Q: What does DD-r²SCANH give for MgCN2 (R-3m)?
A: The smallest vertical gap relative to the band gap Eg, both from DD-r2SCANH is 0.70 eV.